Computed values

wurtzite-type Al₀.₇₅Sc₀.₂₅N containing Si at 6.25% of cation sites and charge-balancing cation vacancies at 2.08% of cation sites, (0001) growth plane, +2% biaxial strain, one quasi-random Al₃₂Sc₁₂Si₃N₄₈ simulation cell, free of domain walls by r2SCAN+rVV10 (remark: this method missed its lab check) => out-of-plane d33,f of a substrate-clamped film 14.73 pm/V
gaseous Te(vinyl)2, name: divinyltellurium by ωB97M-V without VV10//ωB97X-D3(BJ) (remark: not checked against measurements) => isotropic static electronic polarizability 13.9 Å^3
gaseous Hf(NHMe)4, name: tetrakis(methylamido)hafnium by ωB97M-V//ωB97X-D3(BJ) (remark: not checked against measurements) => vertical IP 8.10 eV, AIE 7.40 eV
amorphous InGaZnO4, H atom (neighbours Ga at 1.53 Å (which has 3 O), In at 2.28 Å (4 O); nearest O at 2.52 and 2.67 Å) at an O vacancy holding one H (charge -1; as H on metal; the missing O was bonded to 1 In, 1 Ga and 1 Zn; nearest metals In at 1.9 Å, Ga at 2.1 Å, Zn at 2.1 Å, Ga at 2.8 Å and Ga at 3.2 Å) by LAK on r2SCAN geometries (remark: such values missed their lab check, which had only other elements; a learned potential made the glass; it may ionize in a larger cell; metals trap two of the electrons, and in HSE06 such forms are almost never as stable as charge +1) => ²H C_Q 0.090 MHz, η (EFG) 0.02